Computed values

Calculations on Cu2SbPS6 (Cm) with BEEF-vdW (remark: doubtful: the cell and its end members may not have kept one structure) yield an energy of mixing ΔE$_{mix}$ (reference states: CuPS$_{3}$ and CuSbS$_{3}$, both in space group C2/m) of 2.281 meV per atom.